DFT results

PBEsol run on MoSSe, two-dimensional structure, in-plane εxx = εyy = -2% finished: ΔE vs. the undeformed cell = 12.75 meV/atom, average in-plane stress (tensile positive) = -3.449 N/m
PBE run on ordered In0.5Al0.5Sb [R3m, #160], +6.75% shear, axes [1-100] and [0001] finished: ΔE vs. the undeformed cell = 9.479 meV/atom, stress in shear = 1.328 GPa
PBEsol run on Fe2Co3Ni3 [P4mm, #99], (001) plane strained biaxially by +3% (remark: doubtful) finished: ΔE vs. the undeformed cell = 14.29 meV/atom
LDA run on AgLiS [Cmcm, #63], (010) plane strained biaxially by -1% finished: ΔE vs. the undeformed cell = 0.604 meV/atom, mean in-plane normal stress in the tension-positive convention = -0.468 GPa
SevenNet-0 (machine-learned potential) run on MnFeCo3Ni3 [P-4m2], +1% biaxial strain in the (001) plane finished: ΔE vs. the undeformed cell = 0.949 meV/atom, mean in-plane normal stress in the tension-positive convention = 1.349 GPa
PET-OMAD-S+D3(BJ) (machine-learned potential) run on zinc-blende ZnS [F-43m, #216], (111) plane strained biaxially by +1% finished: ΔE vs. the undeformed cell = 1.888 meV/atom, mean in-plane normal stress in the tension-positive convention = 1.583 GPa
PBE run on CaGa2P2 [P63/mmc, #194], (0001)-plane biaxial strain: +2.4%, cell clamped out of plane finished: ΔE vs. the undeformed cell = 11.34 meV/atom, mean in-plane normal stress in the tension-positive convention = 3.490 GPa
PBEsol run on Na2LiSbO4 [P-6m2, #187], (0001) plane strained biaxially by +1% finished: ΔE vs. the undeformed cell = 1.274 meV/atom, mean in-plane normal stress in the tension-positive convention = 1.742 GPa
rigid-ion Morse (force field) run on ordered Mg0.25Zn0.75O [Cm, #8], (100) plane strained biaxially by -2.4% finished: ΔE vs. the undeformed cell = 7.998 meV/atom, mean in-plane normal stress in the tension-positive convention = -4.749 GPa
PET-OMAD-S (machine-learned potential) run on ordered KCl0.6Br0.4 [R-3m, #166], +3.6% shear, axes [0001] and [11-20] finished: ΔE vs. the undeformed cell = 1.676 meV/atom, stress in shear = 0.466 GPa
PBE run on L11 PtCu, (0001)-plane biaxial strain: +2%, cell clamped out of plane (remark: doubtful) finished: ΔE vs. the undeformed cell = 15.09 meV/atom
PET-OMat-S+D3(BJ) (machine-learned potential) run on Sn4S7Se [Cm], +2% uniaxial strain along [001] finished: ΔE vs. the undeformed cell = 2.884 meV/atom, uniaxial stress (tension positive) = 2.014 GPa
MACE-MPA-0 (machine-learned potential) run on RuRhCo8 [P3m1, #156], +2% [11-20] uniaxial strain, lateral dimensions fixed finished: ΔE vs. the undeformed cell = 5.017 meV/atom, uniaxial stress (tension positive) = 6.667 GPa
PET-OMat-S (machine-learned potential) run on Pt2STe, sheet, +0.5% uniaxial strain along a shortest lattice vector finished: ΔE vs. the undeformed cell = 0.179 meV/atom, in-plane uniaxial stress (+ tensile, − compressive) = 0.329 N/m
PET-OMAD-S (machine-learned potential) run on ordered Ba0.5Sr0.5TiO3 [P4/mmm, #123], (100) plane strained biaxially by +2.4% finished: ΔE vs. the undeformed cell = 14.01 meV/atom, mean in-plane normal stress in the tension-positive convention = 7.377 GPa
MACE-MPA-0 (machine-learned potential) run on La2YAl3O9 [Cmmm, #65], (001) plane strained biaxially by +0.8% finished: ΔE vs. the undeformed cell = 1.577 meV/atom, mean in-plane normal stress in the tension-positive convention = 2.882 GPa
MACE-MPA-0 (machine-learned potential) run on CoZnTe2 [P3m1, #156], (11-20) plane strained biaxially by -1.5% finished: ΔE vs. the undeformed cell = 2.451 meV/atom, mean in-plane normal stress in the tension-positive convention = -0.983 GPa
PET-OMAD-S (machine-learned potential) run on Rb2Mg8YLuSb8 [C2/m, #12], (001) plane strained biaxially by -1% finished: ΔE vs. the undeformed cell = 1.410 meV/atom, mean in-plane normal stress in the tension-positive convention = -0.800 GPa
PBE run on Zn5C2Te [P-62m, #189], (0001) plane strained biaxially by -1% finished: ΔE vs. the undeformed cell = 1.642 meV/atom, mean in-plane normal stress in the tension-positive convention = -1.550 GPa
PBEsol run on MgZnGeO4 [Imma, #74], +2% [100] uniaxial strain, lateral dimensions fixed finished: ΔE vs. the undeformed cell = 3.767 meV/atom, uniaxial stress (tension positive) = 5.865 GPa
PET-OMAD-S (machine-learned potential) run on anti-CdI2-type Ti2O, (0001) plane strained biaxially by -3% finished: ΔE vs. the undeformed cell = 21.24 meV/atom, mean in-plane normal stress in the tension-positive convention = -9.652 GPa
PBE+D3(BJ) run on ordered Sn0.8Ge0.2SSe [P3m1, #156], -3% [11-20] uniaxial strain finished: ΔE vs. the undeformed cell = 6.850 meV/atom, uniaxial stress (tension positive) = -3.186 GPa
MACE-MPA-0 (machine-learned potential) run on ordered YIn0.5Ga0.5O3 [P-6m2, #187], -1% [11-20] uniaxial strain finished: ΔE vs. the undeformed cell = 0.604 meV/atom, uniaxial stress (tension positive) = -1.412 GPa
PBEsol run on ordered Sc0.375In0.25Al0.375N [C2/m, #12], +2.25% shear, axes [100] and [010] finished: ΔE vs. the undeformed cell = 2.834 meV/atom, stress in shear = 3.818 GPa